r2SCAN meta-GGA predicts that H diffusion along the (21-31) twin boundary in hcp Ru (remark: this method missed its lab check) has a segregation energy from its most stable site in bulk Ru (negative if bound) of -0.42 eV.